DFT results

compound, symmetry, theory, shortest distance from Zn to another atom [Å]
Zn2SSe, Cm, GGA-PBEsol, 2.316